Computed values

compound, space group, system, method, remark, energy of the overall reaction per atom removed [eV]
bulk SnF4, I4/mmm, etch reaction SnF4(s) + TMEDA(g) → SnF4(TMEDA)(g) (TMEDA = tetramethylethylenediamine), HSE06-D3(BJ)//r2SCAN+rVV10, only r2SCAN+rVV10 has a lab check's verdict, -0.66
HfF4(100) with a single HfF4 unit added, -, "reaction Hf* + 4 F* + 2 Hacac(g) → HfF2(acac)2(g) + 2 HF(g) at the added Hf atom (originally bonded to 6 F), 1.52 nm² supercell", RPBE//r2SCAN+rVV10, r2SCAN+rVV10 missed its lab check on which materials etch, 0.06
bulk NiF2, P42/mnm, etch reaction NiF2(s) + CH4(g) → NiF(CH3)(g) + HF(g), RPBE//r2SCAN+rVV10, only r2SCAN+rVV10 has a lab check's verdict, 2.81
"(-111) crystal plane of beta-phase ZrF4, as a surface", -, "reaction Zr* + 4 F* + 2 HBr(g) → Zr vacancy + ZrF2Br2(g) + 2 HF(g) at a top Zr atom (originally bonded to 6 F), 1.80 nm² supercell", rev-vdW-DF2//r2SCAN+rVV10, r2SCAN+rVV10 missed its lab check on which materials etch, 2.48
(10-14) NiCl2, -, "reaction Ni* + 2 Cl* + Htfac(g) → Ni vacancy + NiCl(tfac)(g) + HCl(g) (tfac = trifluoroacetylacetonate) at a top Ni atom (originally bonded to 5 Cl), 1.44 nm² supercell", ωB97M-V//r2SCAN+rVV10, r2SCAN+rVV10 missed its lab check on which materials etch, 3.17
GaF3(s), R-3c, etch reaction GaF3(s) + 2 pyridine(g) → GaF3(py)2(g) (py = pyridine), r2SCAN+rVV10, -, 0.13
pristine Cu2O(111) surface, -, "reaction Cu* + HCOOH(g) → Cu vacancy holding 1 H + Cu(HCOO)(g) at a top Cu atom (originally bonded to 1 O), 1.24 nm² supercell", RPBE//r2SCAN+rVV10, r2SCAN+rVV10 missed its lab check on which materials etch; its electronic state is in doubt, 1.52
fluorinated wurtzite ZnO (10-10) surface with an F coverage of 11.9 nm⁻², -, "reaction Zn* + 2 F* + THF(g) → Zn vacancy + ZnF2(THF)(g) at a top Zn atom (originally bonded to 4 F and 1 O), 1.34 nm² supercell", ωB97M-V//r2SCAN+rVV10, "not checked against measurements; the surface is metastable, as it has a lower form", 1.82